* Al, thin (111)-oriented layer, ca. 12 Å thick, outermost aluminum exchanged for tin: PBE+D3 electron work function 3.86 eV
* Ta2O5 [C2/m], (001) face, film 6.9 angstroms in thickness: DFT-LDA average nearest-neighbor distance 1.902 Å, z_max − z_min of the slab's atomic positions 5.112 Å, shortest interatomic contact 1.884 Å